Calculations on Zn$_{6}$Te$_{5}$Se (space group I222, orthorhombic) with r2SCAN yield a strong-absorption edge at α = 10 × 10⁴ cm⁻¹ of 2.493 eV, a spectral reflectance at 589 nm of 34.84 %, a n at 589 nm of 3.872, an Im(ñ) at 589 nm of 0.189, a n at 193 nm of 1.402 and an Im(ñ) at 193 nm of 2.317. With LDA, we obtain for an aluminum-on-platinum substitution (Al$_{\mathrm{Pt}}$) (next to 12 Pt) in PdPt$_{7}$ (space group Fm$\bar{3}$m, cubic) (1 out of 28) a DOS near E$_{F}$ (about ±0.4 eV) of 1.403 states/eV per atom.